Calculated properties

Within HSE, a neutral Al-on-Sb antisite (site 5 of 7) in In2Ga3Al2Sb7 in Imm2 (28-atom cell, from the pure elements) (remark: doubtful: it includes the strain energy of another functional's geometry) is found to have a formation enthalpy of 2.14 eV.